Simulation summary

α-cristobalite SiO2(101) with 4.9 single silanols per nm², B atom (in BClHO; bonded to O and Cl, and to O of the surface) of the adsorbed product of the step O-BCl2* + H2O → O-BCl(OH)* + HCl (earlier: BCl3 binds at O-H and loses Cl as HCl), coverage 0.61 per nm² | r2SCAN+rVV10 (remark: the product may have lower forms) | bond distance R(B–O) 1.35 Å | bond distance R(B–Cl) 1.78 Å | B(adsorbate)-O(surface) bond distance 1.34 Å | vertical position with respect to the top non-H surface atom prior to adsorption 0.8 Å